Simulation summary

compound & system & functional & remark & result \\
\hline
a-SiO$_2$ with 4.1 surface OH sites per nm² & etch step (*O)2SiF2 + H(g) → (*O)SiF2• + *OH (H• breaking the Si-O back bond, from the O side; once the site has reacted with 1 HF), site starting with two Si–F bonds (1.57, 1.58 Å) and two Si–O bonds (1.60, 1.61 Å) on one Si, rupture of the 1.61 Å bond, 1.45 nm² per cell & HSE06-D3(BJ)//r²SCAN+rVV10 with a ωB97M-V cluster correction & r2SCAN+rVV10 missed its lab check on barriers; a lower path may exist; one patch of a glass that a learned potential made; one site of one small amorphous model; semilocal DFT tends to lower or remove radicals' barriers; the surface is metastable, as it has a lower form & activation barrier (from the adsorbed state) 1.65 eV; transition-state energy (relative to the separated reactants) 1.66 eV; reverse barrier 1.11 eV; overall barrier (largest rise from any state to a later one) 1.66 eV \\
amorphous Al2O3 with 7.2 OH per nm² & reaction O-H* + Si(nPr)Cl3 → O-Si(nPr)Cl2* + HCl (Si(nPr)Cl3 = trichloro(propyl)silane), 1.11 nm² cell & r²SCAN+rVV10 & this method missed its lab check on barriers; includes a surface proton's move; one patch of a glass that a learned potential made; other bonds change too; the slab has a lower form & activation barrier (from the adsorbed state) 0.18 eV \\
4H-SiC(0001), with one H on each top Si atom & etch step (*C)3SiH + H(g) → (*C)2SiH2 + *C• (H• breaking the Si-C back bond, from the Si side), 0.98 nm² cell & HSE06-D3(BJ)//r²SCAN+rVV10 with a ωB97M-V cluster correction & r2SCAN+rVV10 missed its lab check on barriers; a lower path may exist; on the hexagonally stacked one of this polytype's two terraces; semilocal DFT tends to lower or remove radicals' barriers & activation barrier (from the adsorbed state) 0.73 eV; transition-state energy (relative to the separated reactants) 0.79 eV; reverse barrier 0.20 eV; overall barrier (largest rise from any state to a later one) 0.79 eV \\
clean (010) facet of β-Ga$_2$O$_3$ & ligand transfer O* + COCl2 → O-COCl* + Cl*, which hands Cl to a top Ga atom (originally bonded to 3 O), A = 1.37 nm² per surface cell & rev-vdW-DF2//r²SCAN+rVV10 & not checked against measurements; the surface is metastable, as it has a lower form & activation barrier (from the adsorbed state) 0.23 eV; transition-state energy (relative to the separated reactants) -0.52 eV; reverse barrier 2.07 eV; overall barrier (largest rise from any state to a later one) 0.23 eV \\
(0001) surface of β-Si$_3$N$_4$ terminated by NH$_2$ (6.0 nm⁻²) and NH (6.0 nm⁻²) & etch step (*N)2SiF2 + HF(g) + MeOH(g) → (*N)SiF3 + *NH + CH3OH(g) (HF breaking the Si-N back bond, with MeOH as the proton's relay; once the site has reacted with 1 HF; the site also has a dative bond to *NH2), 1.50 nm² slab model & HSE06-D3(BJ)//r²SCAN+rVV10 & r2SCAN+rVV10 missed its lab check on barriers; a lower adsorbed state, with the proton already passed, may exist; a lower path may exist & activation barrier (from the adsorbed state) 1.21 eV \\
amorphous HfO$_2$ film surface with an areal OH density of 6.7/nm² & reaction EtSH → SEt* + H* (by S-H scission; EtSH = ethanethiol), slab cell with a surface area of 1.19 nm² & ωB97M-V//r²SCAN+rVV10 & r2SCAN+rVV10 missed its lab check on barriers; one patch of a glass that a learned potential made; other bonds change too & activation barrier (from the adsorbed state) 0.61 eV; transition-state energy (relative to the separated reactants) -0.40 eV \\
Si(001) 2×1 surface without co-adsorbates & reaction BH2* → BH* + H* (decomposition of an adsorbed fragment; the group's H moves to a surface Si atom that is three or more bonds from its site, and its B atom bonds to a surface Si atom that is two bonds from its site) at the two atoms of one dimer (Si-BH2 and Si-H), lateral cell area of 2.36 nm² & RPBE//r²SCAN+rVV10 & r2SCAN+rVV10 missed its lab check on barriers; a bare dimer is flat rather than buckled in some state; a spin crossing wasn't calculated; a structure isn't fully relaxed; its electronic state is in doubt; the surface rearranged as it relaxed & activation barrier 1.83 eV; reverse barrier 2.09 eV \\
Si(001)-(2×1):H with one Ge atom immediately below the reaction site, which is itself not part of the H coverage & reaction SiH2Cl2(g) → SiH2Cl* + Cl* (dissociative adsorption) at the two atoms of one dimer (bare Si and bare Si), lateral cell area of 2.36 nm² & HSE06-D3(BJ)//r²SCAN+rVV10 & r2SCAN+rVV10 missed its lab check on barriers & activation barrier (from the adsorbed state) 0.03 eV; transition-state energy (relative to the separated reactants) -0.49 eV; reverse barrier 2.08 eV; overall barrier (largest rise from any state to a later one) 0.03 eV \\
free sheet of graphene & etch step ClF3(g) → ClF2 (near the surface, with no covalent bond to it) + F (on 1 C), where the ClF2 is held as an anion (ClF3 breaking its Cl-F bond), A = 1.30 nm² per surface cell & RPBE//r²SCAN+rVV10 & not checked against measurements & activation barrier (from the start of the path) 0.35 eV; transition-state energy (relative to the separated reactants) 0.30 eV; reverse barrier 0.40 eV \\
Zn$_2$SiO$_4$ glass & reaction Si-O + HF → Si-F + H-O of one molecule with one Si-O bond, at a representative 1.65 Å Si–O bond, with the attacked Si coordinated by 4 O, and the leaving O by 1 Si and 2 Zn at 117° and 134° to that bond & rev-vdW-DF2 on r²SCAN+rVV10 geometries & barely checked against measurements; a learned potential made the glass; other bonds change too; probably about 0.2 eV too low, to judge by coupled cluster on molecules; the search is unsure in glasses with a metal; the highest of 3 saddles; includes the molecule's move from another atom, where it may react more easily & activation barrier (from the molecule's lowest state beside the bond) 0.89 eV \\
bare Mo(110) slab & reaction pyrrole → NC4H4* + H* (by N-H scission), slab cell with a surface area of 1.12 nm² & optB88-vdW//r²SCAN+rVV10 & r2SCAN+rVV10 missed its lab check on barriers & activation barrier (from the adsorbed state) 0.97 eV; transition-state energy (relative to the separated reactants) -1.15 eV \\
W native oxide, modeled as a-WO$_3$ with 4.1 OH/nm² & reaction O-H* + Ru(tmm)(CO)3 → O-Ru(CO)3(tmm·H)* (Ru(tmm)(CO)3 = tricarbonyl(trimethylenemethane)ruthenium), slab cell with a surface area of 1.46 nm² & r²SCAN+rVV10 & this method missed its lab check on barriers; one patch of a glass that a learned potential made & activation barrier (from the adsorbed state) 0.94 eV; transition-state energy (relative to the separated reactants) 0.22 eV \\
bare GaN(10$\bar{1}$0) & reaction SiH4(g) → SiH3* + H* (dissociative adsorption; SiH3 goes to the N atom and H to the Ga atom) at two bonded surface atoms (bare Ga and bare N), lateral cell area of 1.32 nm² & ωB97M-V//r²SCAN+rVV10 & r2SCAN+rVV10 missed its lab check on barriers & activation barrier (from the adsorbed state) 0.20 eV; transition-state energy (relative to the separated reactants) -0.29 eV; reverse barrier 2.31 eV; overall barrier (largest rise from any state to a later one) 0.20 eV \\
GaAs(100)-(2×2), ending in As dimers with one H each & etch step *AsH + HF(g) → F (on 2 Ga) + *AsH-H (HF splitting its H-F bond), A = 1.28 nm² per surface cell & HSE06-D3(BJ)//r²SCAN+rVV10 & not checked against measurements & activation barrier (from the adsorbed state) 1.05 eV; transition-state energy (relative to the separated reactants) 0.77 eV; reverse barrier 0.69 eV \\
bare AlN(10$\bar{1}$0) & reaction Ga (adatom) + Al (top layer) → Ga (top layer) + Al (adatom) (an adatom's exchange into the top layer), lateral cell area of 1.23 nm² & RPBE//r²SCAN+rVV10 & not checked against measurements & activation barrier 2.44 eV; reverse barrier 0.68 eV \\
OH-terminated a-InGaZnO$_4$, 6.9 OH/nm² & etch step *In + *OH + HF(g) → *In-F + H2O(g) (HF turning OH into H2O, with its F going to In), A = 1.16 nm² per surface cell & HSE06-D3(BJ)//r²SCAN+rVV10 & not checked against measurements; a higher saddle may lie on the way; one patch of a glass that a learned potential made; the saddle covers only a later part of the step; the surface is metastable, as it has a lower form & activation barrier (from the start of the path) 0.05 eV; transition-state energy (relative to the separated reactants) -0.95 eV; overall barrier (largest rise from any state to a later one, desorption included) 0.61 eV \\